{"compound": "dissociative electron attachment to gas-phase SbCl3(OH2) yielding Cl⁻ and SbCl2(OH2)", "method": "PBE0-D3(BJ)//ωB97X-D3(BJ)", "remark": "not checked against measurements", "thermodynamic energy threshold E_thr at 0 K [eV]": -0.09}
{"compound": "H⁻ formation from gaseous ZnH(OH) by electron-induced ion-pair dissociation, leaving Zn(OH)⁺", "method": "PBE0-D3(BJ)//ωB97X-D3(BJ)", "remark": "not checked against measurements", "thermodynamic energy threshold E_thr at 0 K [eV]": 11.46}
{"compound": "gas-phase dissociative ionization e⁻ + GeF4(thf) → GeF4 + THF⁺ + 2 e⁻", "system": "thf: tetrahydrofuran", "method": "B2GP-PLYP-D3(BJ)//ωB97X-D3(BJ)", "remark": "not checked against measurements", "thermodynamic energy threshold E_thr at 0 K [eV]": 9.94}
{"compound": "dissociative electron capture by gaseous SeCl(NCO) to form the SeCl⁻ anion and neutral NCO", "method": "CCSD(T)//ωB97X-D3(BJ)", "remark": "not checked against measurements", "thermodynamic energy threshold E_thr at 0 K [eV]": 0.06}
{"compound": "F⁻ formation from gaseous CF3OCHF2 by electron-induced ion-pair dissociation, leaving CHF2OCF2⁺", "system": "parent molecule: difluoromethyl trifluoromethyl ether", "method": "ωB97M-V//ωB97X-D3(BJ)", "remark": "not checked against measurements", "thermodynamic energy threshold E_thr at 0 K [eV]": 9.83}
{"compound": "gas-phase dissociative ionization e⁻ + Hdmamp → (CH3)2NCHC(CH3)2OH + H⁺ + 2 e⁻", "system": "parent molecule: 1-dimethylamino-2-methyl-2-propanol", "method": "r2SCAN-D4//ωB97X-D3(BJ)", "thermodynamic energy threshold E_thr at 0 K [eV]": 17.29}
{"compound": "dissociative electron attachment to gas-phase CHF2I yielding H⁻ and CF2I", "method": "ωB97M-V//ωB97X-D3(BJ)", "remark": "not checked against measurements", "thermodynamic energy threshold E_thr at 0 K [eV]": 3.41}
{"compound": "the gas-phase dissociative electron attachment e⁻ + Hmmp → mmp + H⁻", "system": "parent molecule: 1-methoxy-2-methyl-2-propanol, mmp: 1-methoxy-2-methyl-2-propoxyl radical", "method": "PBE0-D3(BJ)//ωB97X-D3(BJ)", "remark": "not checked against measurements", "thermodynamic energy threshold E_thr at 0 K [eV]": 3.73}
{"compound": "gas-phase electron-impact dissociative ionization e + SbH2(NH2) → SbH2⁺ + NH2 + 2e", "method": "CCSD(T)//ωB97X-D3(BJ)", "remark": "not checked against measurements", "thermodynamic energy threshold E_thr at 0 K [eV]": 11.14}
{"compound": "gas-phase DEA reaction GaClI + e⁻ → GaI⁻ + Cl", "method": "ωB97M-V//ωB97X-D3(BJ)", "remark": "not checked against measurements", "thermodynamic energy threshold E_thr at 0 K [eV]": 1.68}
{"compound": "gas-phase dissociative ionization e⁻ + ZrCl4(OMe2) → ZrCl3(OMe2)⁺ + Cl + 2 e⁻", "method": "B2GP-PLYP-D3(BJ)//ωB97X-D3(BJ)", "remark": "not checked against measurements", "thermodynamic energy threshold E_thr at 0 K [eV]": 10.64}
{"compound": "Br⁻ formation from gaseous TiCl3Br by electron-induced ion-pair dissociation, leaving TiCl3⁺", "method": "r2SCAN-D4//ωB97X-D3(BJ)", "remark": "not checked against measurements", "thermodynamic energy threshold E_thr at 0 K [eV]": 8.86}
{"compound": "gas-phase dissociative electron attachment e⁻ + Mo(iPrCp) → Mo + iPrCp⁻", "method": "r2SCAN-D4//ωB97X-D3(BJ)", "remark": "not checked against measurements", "thermodynamic energy threshold E_thr at 0 K [eV]": 0.41}
{"compound": "polar dissociation of an isolated Rh(PF3)4 molecule to Rh(PF3)3⁺ and PF3⁻ by electron impact", "method": "ωB97M-V//ωB97X-D3(BJ)", "remark": "not checked against measurements", "thermodynamic energy threshold E_thr at 0 K [eV]": 8.89}
{"compound": "gas-phase ion-pair formation e⁻ + Ir(MeCp)(chd) → Ir(MeCp)⁻ + chd⁺ + e⁻", "system": "chd: 1,3-cyclohexadiene", "method": "PBE0-D3(BJ)//ωB97X-D3(BJ)", "remark": "not checked against measurements", "thermodynamic energy threshold E_thr at 0 K [eV]": 11.67}
{"compound": "gas-phase ion-pair formation e⁻ + SiCl3(StBu) → SiCl3⁻ + StBu⁺ (rearranged) + e⁻", "method": "ωB97M-V//ωB97X-D3(BJ)", "remark": "not checked against measurements", "thermodynamic energy threshold E_thr at 0 K [eV]": 7.08}